{"formula": "FeCo4Al3", "sg": "P4/mmm, tetragonal", "case": "(110)-oriented surface, 10.0 Å film", "xc": "r²SCAN", "remark": "doubtful", "specific surface energy [J m⁻²]": 2.40}